DFT results

[HSE06] rhombohedral B₂BaGa₂S₇ (#155): formation enthalpy = -0.81 eV per atom
[MGGAC] tetragonal Au₆ScZn (#123): calculated E_gap = 0.00 eV
[r2SCAN+D3(BJ)] C8H6F3NO (P-1), at 3 GPa: lattice constant a = 4.780 angstrom, lattice parameter b = 6.773 angstrom, c-axis lattice parameter = 10.45 angstrom, mass per unit volume = 1.986 g/cc, average distance from each atom to its closest neighbor = 1.176 angstrom, shortest F–neighbor distance in the first coordination shell = 1.343 angstrom
[r²SCAN] BaPb3 (R-3m), +0.75% uniaxial strain along [0001]: lattice constant a = 7.377 angstrom, c-axis lattice parameter = 26.30 angstrom, mass per unit volume = 9.149 g/cc, average distance from each atom to its closest neighbor = 3.381 angstrom, shortest Ba–neighbor distance in the first coordination shell = 3.689 angstrom, longest Ba–X distance (X = first-shell neighbor) = 3.770 angstrom; vs experiment: unstrained BaPb3 (Mg3In type, R-3m): density = 9.62 g/cm³ (single crystal, X-ray density, single-crystal X-ray diffraction); unstrained BaPb3 (hR9, R-3m): a = 7.287, c = 25.77 Å
[PBEsol] cubic Ba₄P₂S (#227): min. optical phonon freq. at Γ (imag. as negative) = 38.56 cm⁻¹
[HSE06] monoclinic FeRu₅Sn₆ (#12): calculated E_gap = 0.00 eV
[MS-PBEl] monoclinic ordered AlSe₀.₅S₀.₅ (#11): calculated min. direct gap = 2.259 eV
[PBEsol] NbCo6Cu5 (Cmmm), on the lattice of NbCo6Al5: density of states within about 0.4 eV of the Fermi energy = 1.161 states/eV per atom, DOS spin polarization near EF = -59.12 %, max. atomic spin moment ms = 1.153 μ_B
[WC] CaMnF6 (P312) (remark: doubtful): reciprocal of the direction-averaged inverse hole effective mass = 5.652 mₑ
[HISS] tetragonal ordered Cd₀.₅Hg₀.₅SiP₂ (#82): calculated E_gap = 2.27 eV
[PBEsol] trigonal LiSe₂V (#164), at a pressure of 4 GPa: lattice constant a = 3.565 angstrom, c-axis lattice parameter = 6.031 angstrom, mass per unit volume = 5.399 g/cc, average distance from each atom to its closest neighbor = 2.533 angstrom, avg. NN distance at the V site (8 neighbors) = 2.640 angstrom; vs experiment: LiSe2V (1T, P-3m1) at ambient pressure: a = 3.58, c = 6.36 Å
[HSE06] FeCo2Ir2ZnGa2 (P-4m2): density of states within about 0.4 eV of the Fermi energy = 0.351 states/eV per atom, DOS spin polarization near EF = -23.96 %, max. atomic spin moment ms = 3.409 μ_B